V2SSeTe2 in P3m1 / HISS / calculated E_gap: 0.00 eV
rhombohedral InAlS3 in No. 160 / DFT-LDA (remark: doubtful) / effective mass of electrons: 0.21 m_e
monoclinic ordered MgHf0.5Ti0.5N2 in No. 10 / PET-OMat-S (machine-learned potential) / Hill shear modulus: 133.8 GPa / aggregate Young's modulus Y (VRH): 326.8 GPa / Poisson's ratio (Voigt–Reuss–Hill average): 0.221 / polycrystalline longitudinal sound velocity: 7.626 km/s / transverse sound velocity vt of the polycrystalline aggregate: 4.563 km/s / Debye temperature ΘD from the average sound velocity: 682.4 K
tetragonal ordered CdSn0.5Si0.5As2 in No. 121 / r²SCAN / a-axis length: 5.829 angstrom / c-axis lattice parameter: 12.28 angstrom / ρ: 5.344 g/cm³ / mean nearest-neighbor separation: 2.478 angstrom
ScPb in Cmcm / DFT-LDA / volume per atom: 23.5 Å³/atom
orthorhombic AlNbO4 in No. 30 / GW (G₀W₀@HSE06) / calculated minimum direct energy gap: 5.742 eV
tetragonal LaLuV2O8 in No. 119, +1% biaxial strain in the (001) plane, other dimensions held / r²SCAN / lowest q = 0 optical phonon frequency ν_opt (minus sign if imaginary): 95.27 cm^-1 / average ε∞: 3.989 / zero-frequency electronic refractive index (directional average): 1.997 / birefringence (ne − no): 0.198
rhombohedral Li2NaInCl6 in No. 146 / GGA-PBEsol / volume per atom: 21.7 Å³/atom
trigonal Mo3S5Te in No. 156 / r2SCAN+rVV10 (remark: without LO-TO splitting) / highest-frequency Γ mode without LO–TO splitting: 401 cm^-1
rhombohedral Cu4Ni2Sn3Sb3 in No. 155 / HSE / polycrystalline longitudinal sound velocity: 4.125 km/s / transverse sound velocity vt of the polycrystalline aggregate: 2.039 km/s / Debye temperature ΘD from the average sound velocity: 258.8 K
NbFe2In in Fm-3m / r²SCAN (remark: without LO-TO splitting) / highest-frequency Γ mode without LO–TO splitting: 264 cm^-1
monoclinic Mg6Hf2ZrIn3 in No. 12, at 2 GPa / SCAN+rVV10 / density of states within about 0.4 eV of the Fermi energy: 0.422 states/eV per atom